{"formula": "VCrRuGe", "sg": "F-43m", "xc": "r2SCAN", "absorption cross section per unit volume of a small sphere in water from 400 to 700 nm [μm²/μm³]": 6.2, "absorption cross section per unit volume of a small sphere in water from 700 to 1350 nm [μm²/μm³]": 3.4}
{"formula": "cubic Laves phase UMn2", "xc": "r2SCAN", "absorption cross section per unit volume of a small sphere in water from 400 to 700 nm [μm²/μm³]": 11, "absorption cross section per unit volume of a small sphere in water from 700 to 1350 nm [μm²/μm³]": 2.6}
{"formula": "Fe2MoAl", "sg": "Fm-3m", "xc": "r2SCAN", "absorption cross section per unit volume of a small sphere in water from 400 to 700 nm [μm²/μm³]": 9.9, "absorption cross section per unit volume of a small sphere in water from 700 to 1350 nm [μm²/μm³]": 4.3}
{"formula": "Sc3Ni2In3", "sg": "P-62m", "xc": "r2SCAN", "absorption cross section per unit volume of a small sphere in water from 400 to 700 nm [μm²/μm³]": 17, "absorption cross section per unit volume of a small sphere in water from 700 to 1350 nm [μm²/μm³]": 5.1}
{"formula": "Hf3In4", "sg": "P4/mbm", "xc": "r2SCAN", "absorption cross section per unit volume of a small sphere in water from 400 to 700 nm [μm²/μm³]": 12, "absorption cross section per unit volume of a small sphere in water from 700 to 1350 nm [μm²/μm³]": 4.5}
{"formula": "Ni5SiTe2", "sg": "I4/mmm", "xc": "r²SCAN+rVV10", "absorption cross section per unit volume of a small sphere in water from 400 to 700 nm [μm²/μm³]": 23, "absorption cross section per unit volume of a small sphere in water from 700 to 1350 nm [μm²/μm³]": 4.0}
{"formula": "Rh5In4Ga", "sg": "P4/mmm", "xc": "r2SCAN", "absorption cross section per unit volume of a small sphere in water from 400 to 700 nm [μm²/μm³]": 19, "absorption cross section per unit volume of a small sphere in water from 700 to 1350 nm [μm²/μm³]": 6.5}
{"formula": "Sc3Rh", "sg": "Pnma", "xc": "r2SCAN", "absorption cross section per unit volume of a small sphere in water from 400 to 700 nm [μm²/μm³]": 17, "absorption cross section per unit volume of a small sphere in water from 700 to 1350 nm [μm²/μm³]": 5.6}
{"formula": "Rh3Ga", "sg": "Pmmn", "xc": "r2SCAN", "absorption cross section per unit volume of a small sphere in water from 400 to 700 nm [μm²/μm³]": 11, "absorption cross section per unit volume of a small sphere in water from 700 to 1350 nm [μm²/μm³]": 2.8}
{"formula": "CaAu4In", "sg": "Cmmm", "xc": "r2SCAN", "absorption cross section per unit volume of a small sphere in water from 400 to 700 nm [μm²/μm³]": 22, "absorption cross section per unit volume of a small sphere in water from 700 to 1350 nm [μm²/μm³]": 3.8}
{"formula": "Cu2ZnAl", "sg": "P4/mmm", "xc": "r2SCAN", "absorption cross section per unit volume of a small sphere in water from 400 to 700 nm [μm²/μm³]": 11, "absorption cross section per unit volume of a small sphere in water from 700 to 1350 nm [μm²/μm³]": 6.9}
{"formula": "Ca6Mg2Ir", "sg": "Fm-3m", "xc": "r2SCAN", "absorption cross section per unit volume of a small sphere in water from 400 to 700 nm [μm²/μm³]": 54, "absorption cross section per unit volume of a small sphere in water from 700 to 1350 nm [μm²/μm³]": 5.2}
{"formula": "BaCaSi4", "sg": "Pbam", "xc": "r2SCAN", "absorption cross section per unit volume of a small sphere in water from 400 to 700 nm [μm²/μm³]": 19, "absorption cross section per unit volume of a small sphere in water from 700 to 1350 nm [μm²/μm³]": 8.6}
{"formula": "InTa5S8", "sg": "C2/m", "xc": "r2SCAN", "absorption cross section per unit volume of a small sphere in water from 400 to 700 nm [μm²/μm³]": 12, "absorption cross section per unit volume of a small sphere in water from 700 to 1350 nm [μm²/μm³]": 6.0}
{"formula": "SrAu3", "sg": "Pnma", "xc": "r2SCAN", "absorption cross section per unit volume of a small sphere in water from 400 to 700 nm [μm²/μm³]": 26, "absorption cross section per unit volume of a small sphere in water from 700 to 1350 nm [μm²/μm³]": 6.9}
{"formula": "AgTeSe2", "sg": "P4/mmm", "xc": "r²SCAN+rVV10", "absorption cross section per unit volume of a small sphere in water from 400 to 700 nm [μm²/μm³]": 27, "absorption cross section per unit volume of a small sphere in water from 700 to 1350 nm [μm²/μm³]": 1.3}
{"formula": "AgSn3Se4", "sg": "I4/mmm", "xc": "r²SCAN+rVV10", "absorption cross section per unit volume of a small sphere in water from 400 to 700 nm [μm²/μm³]": 10, "absorption cross section per unit volume of a small sphere in water from 700 to 1350 nm [μm²/μm³]": 5.0}
{"formula": "TaWMo2", "sg": "Immm", "xc": "r2SCAN", "absorption cross section per unit volume of a small sphere in water from 400 to 700 nm [μm²/μm³]": 10, "absorption cross section per unit volume of a small sphere in water from 700 to 1350 nm [μm²/μm³]": 4.0}
{"formula": "MnRuRhSb", "sg": "F-43m", "xc": "r2SCAN", "absorption cross section per unit volume of a small sphere in water from 400 to 700 nm [μm²/μm³]": 11, "absorption cross section per unit volume of a small sphere in water from 700 to 1350 nm [μm²/μm³]": 5.9}
{"formula": "BaAu6Sn2", "sg": "P4/mmm", "xc": "r2SCAN", "absorption cross section per unit volume of a small sphere in water from 400 to 700 nm [μm²/μm³]": 16, "absorption cross section per unit volume of a small sphere in water from 700 to 1350 nm [μm²/μm³]": 5.0}
{"formula": "Cu8GaAl2", "sg": "C2/m", "xc": "r2SCAN", "absorption cross section per unit volume of a small sphere in water from 400 to 700 nm [μm²/μm³]": 21, "absorption cross section per unit volume of a small sphere in water from 700 to 1350 nm [μm²/μm³]": 1.9}
{"formula": "BaPt2Ge2", "sg": "C2/c", "xc": "r2SCAN", "absorption cross section per unit volume of a small sphere in water from 400 to 700 nm [μm²/μm³]": 20, "absorption cross section per unit volume of a small sphere in water from 700 to 1350 nm [μm²/μm³]": 6.4}
{"formula": "C14 Laves phase DyMg2", "sg": "P6_3/mmc", "xc": "r2SCAN", "absorption cross section per unit volume of a small sphere in water from 400 to 700 nm [μm²/μm³]": 22, "absorption cross section per unit volume of a small sphere in water from 700 to 1350 nm [μm²/μm³]": 5.9}
{"formula": "V4NiAuC2", "sg": "P-6m2", "xc": "r2SCAN", "absorption cross section per unit volume of a small sphere in water from 400 to 700 nm [μm²/μm³]": 12, "absorption cross section per unit volume of a small sphere in water from 700 to 1350 nm [μm²/μm³]": 3.7}
{"formula": "Sc6GeTe2Se3", "sg": "C2/m", "xc": "r2SCAN", "absorption cross section per unit volume of a small sphere in water from 400 to 700 nm [μm²/μm³]": 17, "absorption cross section per unit volume of a small sphere in water from 700 to 1350 nm [μm²/μm³]": 14}
{"formula": "VMoSe2S2", "sg": "P-6m2", "xc": "r²SCAN+rVV10", "absorption cross section per unit volume of a small sphere in water from 400 to 700 nm [μm²/μm³]": 6.7, "absorption cross section per unit volume of a small sphere in water from 700 to 1350 nm [μm²/μm³]": 1.1}
{"formula": "GdZrSb", "sg": "I4/mmm", "xc": "r²SCAN+rVV10", "absorption cross section per unit volume of a small sphere in water from 400 to 700 nm [μm²/μm³]": 17, "absorption cross section per unit volume of a small sphere in water from 700 to 1350 nm [μm²/μm³]": 7.4}
{"formula": "RhPtZnAl", "sg": "F-43m", "xc": "r2SCAN", "absorption cross section per unit volume of a small sphere in water from 400 to 700 nm [μm²/μm³]": 20, "absorption cross section per unit volume of a small sphere in water from 700 to 1350 nm [μm²/μm³]": 7.3}
{"formula": "Tm3Ni7B2", "sg": "P6_3/mmc", "xc": "r2SCAN", "absorption cross section per unit volume of a small sphere in water from 400 to 700 nm [μm²/μm³]": 16, "absorption cross section per unit volume of a small sphere in water from 700 to 1350 nm [μm²/μm³]": 4.2}
{"formula": "SrIrSb", "sg": "Pnma", "xc": "r2SCAN", "absorption cross section per unit volume of a small sphere in water from 400 to 700 nm [μm²/μm³]": 23, "absorption cross section per unit volume of a small sphere in water from 700 to 1350 nm [μm²/μm³]": 7.8}
{"formula": "Ba2Cu3Zn", "sg": "Fmmm", "xc": "r2SCAN", "absorption cross section per unit volume of a small sphere in water from 400 to 700 nm [μm²/μm³]": 27, "absorption cross section per unit volume of a small sphere in water from 700 to 1350 nm [μm²/μm³]": 6.7}
{"formula": "ScMg2HfPd4", "sg": "R-3m", "xc": "r2SCAN", "absorption cross section per unit volume of a small sphere in water from 400 to 700 nm [μm²/μm³]": 31, "absorption cross section per unit volume of a small sphere in water from 700 to 1350 nm [μm²/μm³]": 4.4}